DFT results

formula & space group & functional & remark & maximum zone-center phonon frequency (no LO-TO splitting) [cm-1] \\
\hline
NiRuTiW & Pmmm, orthorhombic & PBEsol & without LO-TO splitting & 303 \\
AgCu$_5$ & R32, rhombohedral & PET-OMAD-S (machine-learned potential) & without LO-TO splitting & 248 \\
CaO$_3$ & Aea2, orthorhombic & PBEsol & without LO-TO splitting & 917 \\
Na$_2$PbS$_3$SeTh & Pm, monoclinic & PBEsol & without LO-TO splitting & 273 \\